Simulation summary

We ran DFT (r2SCAN) on La4Ta4W5O27 in P-3c1, #165 (wavelength: 633, thickness: 10) and found that its a* (redness/greenness) is 26, its CIELAB yellow-blue coordinate b* is 40, its CIELAB chroma C*_ab is 48, its fraction of incident solar radiation absorbed by a flat surface is 47 %, its visible light transmission (VLT) at 10 nm film thickness is 87 % and its hyperbolic window width ΔE is 0.00 eV.
When LiMg2SbP in Cmcm, #63 (wavelength: 1064, thickness: 10) is calculated with DFT (r2SCAN), the a* (redness/greenness) is 20, the CIELAB yellow-blue coordinate b* is 7, the CIELAB chroma C*_ab is 21, the fraction of incident solar radiation absorbed by a flat surface is 59 %, the visible light transmission (VLT) at 10 nm film thickness is 84 % and the hyperbolic window width ΔE is 1.86 eV.
We ran DFT (r2SCAN) on Sr4TiTa3O12 in P4/mmm (wavelength: 633, thickness: 10) and found that its a* (redness/greenness) is 67, its CIELAB yellow-blue coordinate b* is 32, its CIELAB chroma C*_ab is 74, its fraction of incident solar radiation absorbed by a flat surface is 42 %, its visible light transmission (VLT) at 10 nm film thickness is 96 % and its hyperbolic window width ΔE is 0.00 eV.
When LiMgAu2Sn2 in P-4m2, #115 (wavelength: 633, thickness: 10) is calculated with DFT-PBEsol, the a* (redness/greenness) is 16, the CIELAB yellow-blue coordinate b* is 30, the CIELAB chroma C*_ab is 35, the fraction of incident solar radiation absorbed by a flat surface is 29 %, the visible light transmission (VLT) at 10 nm film thickness is 65 % and the hyperbolic window width ΔE is 0.00 eV.